DFT (r2SCAN) predicts that a Zn-on-Cd substitution (ZnCd) (site 2 of 2) in Cd<sub>2</sub>Hg<sub>2</sub>MgTe<sub>5</sub> (Cm, #8) (1/6 substitution) has a calculated max. energy gap near E<sub>F</sub> of 0.458 eV and a calculated ε(lowest unoccupied) − ε(highest occupied) of 0.458 eV.

HSE03 gives a neutral C-on-Ge antisite (site 2 of 7) in Ge7C (Imm2) (32-atom cell) a calculated ε(lowest unoccupied) − ε(highest occupied) of 0.164 eV.

DFT (r2SCAN) predicts that a Ba-on-La substitution (BaLa) in LaPdRuSi<sub>2</sub> (I-4m2, #119) (1/9 substitution) has a N(E) within ~0.4 eV of E<sub>F</sub> of 0.519 states/eV per atom.

rev-vdW-DF2 predicts that HfTiVS4Te2 (Cm) has a N(E) within ~0.4 eV of E<sub>F</sub> of 0.548 states/eV per atom, a spin polarization near the Fermi level of 34.54 %, a largest atomic spin magnetic moment of 1.461 μB and a mixing enthalpy with respect to C2/m Hf<sub>2</sub>VS<sub>4</sub>Te<sub>2</sub> and C2/m Ti<sub>2</sub>VS<sub>4</sub>Te<sub>2</sub> of 9.211 meV atom⁻¹.

DFT-PBEsol predicts that a neutral Br vacancy in K2IrBr6 (Fm-3m) (36-atom cell) has a N(E) within ~0.4 eV of E<sub>F</sub> of 0.678 states/eV per atom.

r2SCAN+D3(BJ) gives IRhSe (P2<sub>1</sub>/m, #11) (remark: doubtful: two programs disagree under rev-vdW-DF2) a hole effective mass (harmonic mean over directions) of 0.528 m_e.

DFT (r2SCAN) gives an AlTi<sub>2</sub>Zn(110) slab (P4/mmm, #123) (9.9 Å thick film) a surface formation energy of 1.85 J/m^2.

r2SCAN+SOC predicts that Cu<sub>3</sub>Mo<sub>2</sub>Pt<sub>6</sub>W (Cmmm, #65) has a calculated band gap of 0.00 eV.

DFT (r2SCAN) predicts that a neutral Mg-on-Zn antisite in MgZn2Te3 (I-4m2) (30-atom cell, from the pure elements) has an E<sub>form</sub> of -0.95 eV.

SCAN+rVV10 gives a zinc diarsenide(001) slab (P4<sub>3</sub>2<sub>1</sub>2, #96) (14.5 Å thick film) an IP of 4.97 eV.

MACE-MPA-0 (machine-learned potential) predicts that a neutral Mo vacancy (next to 5 Mo and 3 V) in VMo6 (R-3m) (28-atom cell, Mo-rich) has an E<sub>form</sub> of 3.29 eV.

DFT-PBEsol predicts that Ge<sub>2</sub>IrMg<sub>4</sub>Rh (P-6m2, #187) (remark: without LO-TO splitting) has a top zone-centre optical mode of 318 cm^-1.